A Ga interstitial (Ga_i) in monoclinic TiGeSi (C2/c, monoclinic) was studied in r²SCAN, where its effective volume of one added gallium atom equals 23.5 Å³ and its change in the cell's net magnetic moment due to a single gallium interstitial equals 0.00 μ_B. Within r²SCAN, interstitial Ga in Hf3C2N (P-3m1) (remark: with one N atom pushed out of its site) is found to have an effective volume of one added gallium atom of 23.5 Å³. Within r²SCAN, a Ga interstitial (Ga_i) in hexagonal VS (P63/mmc, hexagonal) is found to have an effective volume of one added gallium atom of 27.5 Å³ and a change in the cell's net magnetic moment due to a single gallium interstitial of 1 μ_B. Within r²SCAN, a Ga interstitial (Ga_i) in tetragonal MgZr4N5 (I4/m, tetragonal) (remark: with one N atom pushed out of its site) is found to have an effective volume of one added gallium atom of 25.5 Å³. Within r²SCAN, interstitial Ga in Pt5Ge (C2/m) (remark: with one Ge atom pushed out of its site) is found to have an effective volume of one added gallium atom of 24.8 Å³.